DFT results

## CrGeF4 (C2/c)
DFT (PBEsol) results
remark: not the ground state
formation enthalpy: -1.98 eV atom⁻¹

## Hf2RuGe2 (P4/mbm)
r2SCAN meta-GGA results
formation enthalpy: -0.73 eV atom⁻¹